Computed values

Q: What does PBEsol give for Cs2IrF6 [Fm-3m]?
A: The E_form is -2.21 eV per atom.

Q: What does PET-OMAD-S+D3(BJ) (machine-learned potential) give for BeHg2Te3 [Cmc21]?
A: The K0 is 51 GPa.

Q: What does optB88-vdW give for HfTaSeTe3 [Pm] (-2% biaxial strain in the (001) plane)?
A: The calculated bandgap energy is 0.00 eV.

Task: estimate the r²SCAN+D3(BJ) result for CaS2C2O6F6 [R-3] (biaxial ε∥ = -1.2%, (0001) plane).
Answer: electron effective mass 0.92 m_0